DFT results

Pb4Cd3S7 [Cm], neutral H interstitial, 42-atom cell / BEEF-vdW / calculated widest band gap in the vicinity of the Fermi level: 0.886 eV / calculated E$_{LUMO}$ − E$_{HOMO}$: 0.000 eV
CaMg5As4 [P-3m1], In substituting for Mg (site 1 of 3), 1 in 35 / HSE06+SOC / calculated widest band gap in the vicinity of the Fermi level: 0.476 eV / net spin magnetization integrated over the cell: 0.999 μ_B / largest atomic spin magnetic moment: 0.279 μ_B / largest absolute orbital contribution to an atom's magnetic moment: 0.000 μ_B
InGa4Al3P8 [P-42m], S substituting for P (next to 1 Al, 2 Ga and 1 In), 1 in 16 / mBEEF / calculated widest band gap in the vicinity of the Fermi level: 1.809 eV / calculated E$_{LUMO}$ − E$_{HOMO}$: 0.000 eV
Cs$_{2}$RbGaF$_{6}$ [Fm$\bar{3}$m], neutral Cs antisite on the Rb site, periodic cell with 40 atoms / r2SCAN+D3(BJ) / calculated widest band gap in the vicinity of the Fermi level: 7.225 eV / calculated E$_{LUMO}$ − E$_{HOMO}$: 7.225 eV
ZnGeSn2O6 [R3], Al substituting for Ge, 1 in 4 / r²SCAN / calculated widest band gap in the vicinity of the Fermi level: 0.814 eV / calculated E$_{LUMO}$ − E$_{HOMO}$: 0.000 eV
Cd$_{7}$ZnS$_{7}$Te [R3m] / HSE / calculated widest band gap in the vicinity of the Fermi level: 0.453 eV / calculated E$_{LUMO}$ − E$_{HOMO}$: 0.453 eV
ordered AlP$_{0.2}$Sb$_{0.8}$ [I$\bar{4}$] / HSE / calculated widest band gap in the vicinity of the Fermi level: 1.830 eV / calculated E$_{LUMO}$ − E$_{HOMO}$: 1.830 eV
Li$_{2}$PbGeCl$_{6}$ [R3], substitutional Na on the Li site (site 1 of 2), 1 of 6 replaced / DD-r2SCANH / calculated widest band gap in the vicinity of the Fermi level: 5.907 eV / calculated E$_{LUMO}$ − E$_{HOMO}$: 5.907 eV